Compound, Symmetry, Case, Functional, Result
A15 Cr₃Rh, "Pm3̄n, no. 223", (001) plane strained biaxially by +0.5%, DFT-PBEsol, "density of states within about 0.2 eV of the Fermi level 1.597 states/eV per atom; energy relative to the unstrained cell 1.008 meV/atom; mean in-plane stress, positive in tension 2.564 GPa"
Ru2IrO6, P-3m1, -0.8% biaxial strain in the (0001) plane, DFT-PBEsol, "density of states within about 0.2 eV of the Fermi level 0.372 states/eV per atom; energy relative to the unstrained cell 1.410 meV/atom; mean in-plane stress, positive in tension -2.849 GPa"
PdGaF₆, "P1̄, no. 2", -, MS-PBEl, density of states within about 0.2 eV of the Fermi level 0.592 states/eV per atom
RbGeO, "I4/mmm, no. 139", -, r2SCAN+rVV10, density of states within about 0.2 eV of the Fermi level 0.174 states/eV per atom
UNi₂P₂, "I4/mmm, no. 139", under uniaxial strain of +1.5% in the [110] direction, PBEsol+SOC, "density of states within about 0.2 eV of the Fermi level 1.339 states/eV per atom; largest spin moment on one atom 1.228 μB; largest orbital moment on one atom, in size 1.471 μB"
KCaNb₂O₆, "Cmmm, no. 65", sheared by +1.5% between the [010] and [001] axes, DFT-PBEsol, density of states within about 0.2 eV of the Fermi level 0.175 states/eV per atom; energy relative to the unstrained cell 0.669 meV/atom; shear stress 1.143 GPa
ScZrSnN, "P6̄m2, no. 187", constrained to the ScTiSnN lattice, DFT-PBEsol, density of states within about 0.2 eV of the Fermi level 0.301 states/eV per atom
Lu₂GeO₂, "I4/mmm, no. 139", -, rSCAN, density of states within about 0.2 eV of the Fermi level 0.327 states/eV per atom